{"formula": "V_O + 2 H near the a-Al2O3/a-SiO2 interface", "case": "in the amorphous Al2O3, 2.6 Å away from interface 1", "xc": "TASK", "remark": "one site in one model; a metastable level in HSE06; the passivant doesn't stay bonded at the defect; the same calculation in HSE06 missed its lab check", "defect level (+1/0) above EV of a-Al2O3 [eV]": 1.08}